- orthorhombic CaAgAsO4 [Cmcm, #63]: DFT-r2SCAN incompressibility 96 GPa
- trigonal BaAgRhF6 [P312, #149]: DFT-r2SCAN incompressibility 53 GPa
- monoclinic LuFe2O4 [C2/m, #12]: r²SCAN+U incompressibility 168 GPa [lab value: bulk modulus = 132 GPa (M1 monoclinic C2/m, powder, 298 K, B0' fixed at 4, synchrotron XRD)]
- Ca3LaNi8 [R3m]: DFT-r2SCAN incompressibility 101 GPa
- VFePd4 [P4/mmm]: DFT-r2SCAN incompressibility 173 GPa
- NbCo6Ga5 [Cmmm]: DFT-r2SCAN incompressibility 180 GPa
- tetragonal Y2ScAuO [P4/mmm, #123]: DFT-r2SCAN incompressibility 105 GPa
- monoclinic K2EuSiSe5 [P21/c, #14]: r²SCAN+rVV10 incompressibility 29 GPa
- tetragonal TaNiIrGa [I-4m2, #119]: DFT-r2SCAN incompressibility 235 GPa
- V2WP3 [Pmc21]: DFT-r2SCAN incompressibility 173 GPa
- TaNb2Fe8Al [P3m1]: DFT-r2SCAN incompressibility 167 GPa
- monoclinic La2CuSn [P21/m, #11]: DFT-r2SCAN incompressibility 52 GPa
- orthorhombic ZnInAlO4 [Cmcm, #63]: DFT-r2SCAN incompressibility 176 GPa
- tetragonal YFeNiP2 [I-4m2, #119]: DFT-r2SCAN incompressibility 142 GPa
- Heusler TbPd2Sn: DFT-r2SCAN incompressibility 119 GPa
- monoclinic Dy2Al3Si2 [C2/m, #12]: DFT-r2SCAN incompressibility 94 GPa